## NaAgPbCl4 (Imma)
r2SCAN+rVV10 results
m*_DOS (electrons): 1.4 m_e
effective density of states in the conduction band at 300 K: 4.3e+19 cm^-3
E_CB2 − E_CB1: 0.45 eV
hole effective mass: 3.3 m_e
valence-band density-of-states effective mass: 4.8 m_e
effective DOS Nv (T = 300 K): 2.6e+20 cm^-3

## monoclinic Cd2MgO6W (#14)
r²SCAN results
m*_DOS (electrons): 1.1 m_e
effective density of states in the conduction band at 300 K: 2.7e+19 cm^-3
E_CB2 − E_CB1: 0.00 eV
hole effective mass: 3.7 m_e
valence-band density-of-states effective mass: 3.9 m_e
effective DOS Nv (T = 300 K): 1.9e+20 cm^-3

## triclinic C34H42Cl2N2 (#2)
r2SCAN+rVV10 results
m*_DOS (electrons): 8.0 m_e
effective density of states in the conduction band at 300 K: 5.7e+20 cm^-3
E_CB2 − E_CB1: 0.06 eV
valence-band density-of-states effective mass: 19 m_e
effective DOS Nv (T = 300 K): 2.1e+21 cm^-3
energy offset between the first and second valence bands: 0.15 eV

## orthorhombic BaCuF4 (#36)
r²SCAN results
m*_DOS (electrons): 17 m_e
effective density of states in the conduction band at 300 K: 1.8e+21 cm^-3
gap to the next-higher conduction band in the same spin channel: 0.00 eV
hole effective mass: 3.2 m_e
valence-band density-of-states effective mass: 9.5 m_e
effective DOS Nv (T = 300 K): 7.3e+20 cm^-3